ωB97M-V//ωB97X-D3(BJ) predicts that the SiCl3⁺ + SiH3 + 2e⁻ channel in electron ionization of gas-phase Si(SiH3)Cl3 (remark: not checked against measurements) has a thermodynamic threshold (T = 0 K) of 11.11 eV.
CCSD(T)//ωB97X-D3(BJ) gives the gas-phase ion-pair formation e⁻ + GeMe4 → GeMe3⁺ + CH3⁻ + e⁻ (remark: not checked against measurements) a thermodynamic threshold (T = 0 K) of 9.75 eV.
PBE0-D3(BJ)//ωB97X-D3(BJ) gives the gas-phase dissociative ionization e⁻ + SiMe3(NMe2) → SiMe2(NMe2)⁺ + CH3 + 2 e⁻ (remark: not checked against measurements) a thermodynamic threshold (T = 0 K) of 9.18 eV.
PBE0-D3(BJ)//ωB97X-D3(BJ) predicts that the gas-phase dissociative electron attachment e⁻ + Ru(allyl)I(CO)2 → RuI(CO)2 + allyl⁻ (remark: not checked against measurements) has a thermodynamic threshold (T = 0 K) of 1.97 eV.
ωB97M-V//ωB97X-D3(BJ) gives the gas-phase dissociative ionization e⁻ + Ta(NtBu)(NMe2) → Ta(NtBu) + NMe2⁺ + 2 e⁻ (remark: not checked against measurements; a ground state's spin is unsure; the ion is taken intact, though it has a lower isomer) a thermodynamic threshold (T = 0 K) of 12.48 eV.
B2GP-PLYP-D3(BJ)//ωB97X-D3(BJ) gives the gas-phase dissociative electron attachment e⁻ + HfCl2(OEt) → HfCl(OEt) + Cl⁻ (remark: not checked against measurements; the spin-orbit correction may lower a closed shell slightly too much) a thermodynamic threshold (T = 0 K) of 1.59 eV.
ωB97M-V//ωB97X-D3(BJ) predicts that H⁻ production by DEA to gas-phase Hf(O)H2 with Hf(O)H as the neutral fragment (remark: not checked against measurements) has a thermodynamic threshold (T = 0 K) of 2.31 eV.
ωB97M-V//ωB97X-D3(BJ) predicts that O⁻ production by DEA to gas-phase SO2F2 with SOF2 as the neutral fragment (remark: not checked against measurements) has a thermodynamic threshold (T = 0 K) of 2.62 eV.
B2GP-PLYP-D3(BJ)//ωB97X-D3(BJ) gives the gas-phase dissociative ionization e⁻ + MgClI → MgCl⁺ + I + 2 e⁻ (remark: not checked against measurements) a thermodynamic threshold (T = 0 K) of 11.11 eV.
CCSD(T)//ωB97X-D3(BJ) predicts that electron-impact ion-pair formation of Hf⁺ and H⁻ from gas-phase HfH (remark: not checked against measurements; includes a large, rough spin-orbit shift; an atom's spin-orbit lowering may be too small) has a thermodynamic threshold (T = 0 K) of 8.51 eV.
ωB97M-V//ωB97X-D3(BJ) gives the NbF4(CO) + F⁺ + 2e⁻ channel in the electron ionization of gas-phase NbF5(CO) (remark: not checked against measurements) a thermodynamic threshold (T = 0 K) of 22.62 eV.
r²SCAN-D4//ωB97X-D3(BJ) gives the reaction AsH2(OH)(g) + e⁻ → AsH(OH)⁺(g) + H(g) + 2e⁻ (remark: not checked against measurements) a thermodynamic threshold (T = 0 K) of 11.29 eV.
CCSD(T)//ωB97X-D3(BJ) gives the gas-phase dissociative electron attachment e⁻ + LaH(NHMe)2 → La(NHMe)2⁻ + H (remark: not checked against measurements) a thermodynamic threshold (T = 0 K) of 2.06 eV.
ωB97M-V//ωB97X-D3(BJ) gives the gas-phase dissociative ionization e⁻ + GaMe2(PH3) → GaMe(PH3)⁺ + CH3 + 2 e⁻ (remark: not checked against measurements) a thermodynamic threshold (T = 0 K) of 8.49 eV.
B2GP-PLYP-D3(BJ)//ωB97X-D3(BJ) predicts that Pb⁻ production from gas-phase PbH by electron attachment with H atom loss (remark: not checked against measurements) has a thermodynamic threshold (T = 0 K) of 1.43 eV.
B2GP-PLYP-D3(BJ)//ωB97X-D3(BJ) gives the WF2⁻ + O dissociation channel of electron attachment to an isolated WOF2 molecule (remark: not checked against measurements; a ground state's spin is unsure) a thermodynamic threshold (T = 0 K) of 6.66 eV.
ωB97M-V//ωB97X-D3(BJ) gives the gas-phase ion-pair formation e⁻ + CFCl2Br → CFClBr⁺ + Cl⁻ + e⁻ (remark: not checked against measurements) a thermodynamic threshold (T = 0 K) of 7.65 eV.
CCSD(T)//ωB97X-D3(BJ) predicts that the dipolar dissociation (DD) channel e⁻ + BH2Br → Br⁻ + [BH2]⁺ + e⁻ (gas phase) (remark: not checked against measurements) has a thermodynamic threshold (T = 0 K) of 9.47 eV.
PBE0-D3(BJ)//ωB97X-D3(BJ) gives the gas-phase dissociative electron attachment e⁻ + Ir(thd)(CO)2 → Ir(CO)2 + thd⁻ (thd: 2,2,6,6-tetramethyl-3,5-heptanedionato) (remark: not checked against measurements) a thermodynamic threshold (T = 0 K) of 1.87 eV.
B2GP-PLYP-D3(BJ)//ωB97X-D3(BJ) predicts that the gas-phase ion-pair formation e⁻ + Mo(acac) → Mo⁺ + acac⁻ + e⁻ (acac: acetylacetonato) (remark: not checked against measurements; a ground state's spin is unsure) has a thermodynamic threshold (T = 0 K) of 7.46 eV.
PBE0-D3(BJ)//ωB97X-D3(BJ) predicts that dissociative electron capture by gaseous GaF3(C2H4) to form atomic fluorine and GaF2(C2H4)⁻ (a loose cluster of fragments) (remark: not checked against measurements) has a thermodynamic threshold (T = 0 K) of 2.63 eV.
ωB97M-V//ωB97X-D3(BJ) gives the gas-phase dissociative electron attachment e⁻ + BMe2(CH2tBu) → BMe2 + CH2tBu⁻ (remark: not checked against measurements) a thermodynamic threshold (T = 0 K) of 4.20 eV.
PBE0-D3(BJ)//ωB97X-D3(BJ) predicts that the gas-phase dissociative ionization e⁻ + ZrF(NH2) → ZrF⁺ + NH2 + 2 e⁻ (remark: not checked against measurements; a ground state's spin is unsure) has a thermodynamic threshold (T = 0 K) of 11.01 eV.
B2GP-PLYP-D3(BJ)//ωB97X-D3(BJ) predicts that the gas-phase dissociative ionization e⁻ + Sn(SiCl3)Cl3 → SnCl3⁺ + SiCl3 + 2 e⁻ (remark: not checked against measurements) has a thermodynamic threshold (T = 0 K) of 11.34 eV.
ωB97M-V//ωB97X-D3(BJ) predicts that the HfF(OH)2 + F⁺ + 2e⁻ channel in the electron ionization of gas-phase HfF2(OH)2 (remark: not checked against measurements) has a thermodynamic threshold (T = 0 K) of 24.38 eV.
r²SCAN-D4//ωB97X-D3(BJ) predicts that the gas-phase ion-pair formation e⁻ + GaH3(PH3) → GaH2(PH3)⁺ + H⁻ + e⁻ (remark: not checked against measurements) has a thermodynamic threshold (T = 0 K) of 8.70 eV.
CCSD(T)//ωB97X-D3(BJ) predicts that the reaction RhBr(CO)(g) + e⁻ → Rh(CO)⁺(g) + Br(g) + 2e⁻ (remark: not checked against measurements) has a thermodynamic threshold (T = 0 K) of 10.62 eV.
ωB97M-V//ωB97X-D3(BJ) gives the reaction NiCl2(NH3)(g) + e⁻ → NiCl(NH3)⁺(g) + Cl(g) + 2e⁻ (remark: not checked against measurements; an electronic state is unsure) a thermodynamic threshold (T = 0 K) of 11.12 eV.
ωB97M-V//ωB97X-D3(BJ) predicts that the ionizing electron–Ni(CO)2(OH2) collision producing Ni(CO)2 + H2O⁺ + 2e in the gas phase (remark: not checked against measurements) has a thermodynamic threshold (T = 0 K) of 12.97 eV.
r²SCAN-D4//ωB97X-D3(BJ) gives the gas-phase dissociative electron attachment e⁻ + c-C4H3F5 → C4H2F5 (SMILES FC1[CH]C(F)(F)C1(F)F) + H⁻ (parent molecule: 1,1,2,2,3-pentafluorocyclobutane) (remark: not checked against measurements) a thermodynamic threshold (T = 0 K) of 3.47 eV.
PBE0-D3(BJ)//ωB97X-D3(BJ) predicts that the gas-phase dissociative ionization e⁻ + Si(OH)3(OEt) → Si(OH)2(OEt) + OH⁺ + 2 e⁻ (remark: not checked against measurements) has a thermodynamic threshold (T = 0 K) of 18.58 eV.
PBE0-D3(BJ)//ωB97X-D3(BJ) gives the gas-phase dissociative electron attachment e⁻ + Co(EtCp)H → CoH⁻ + EtCp (remark: not checked against measurements; a ground state's spin is unsure) a thermodynamic threshold (T = 0 K) of 2.55 eV.